A Na_Mg center (site 2 of 2) in BiMgO3 (R3, No. 146) (sublattice concentration 1/8) was studied in PBEsol, where its net spin magnetic moment per cell equals 1 μB and its largest single-site spin moment (m_max) equals 0.159 μB. Within PBEsol, a neutral Zn vacancy (site 5 of 5) in Cd3Zn5Se8 (Pmm2) (32-atom cell) (remark: doubtful: the moment doesn't fit the electron count, so bands are partly filled on this k-mesh) is found to have a net spin magnetic moment per cell of 0.731 μB and a largest single-site spin moment (m_max) of 0.140 μB. Within HSE06, vanadium on the cadmium site in wurtzite cadmium(II) selenide (sublattice concentration 1/18) is found to have a net spin magnetic moment per cell of 3 μB and a largest single-site spin moment (m_max) of 2.054 μB. A V_Sr^0 center in AlFeO6Sr2 (P4/mmm, No. 123) (40-atom supercell) was studied in r2SCAN (remark: doubtful), where its net spin magnetic moment per cell equals 17.68 μB.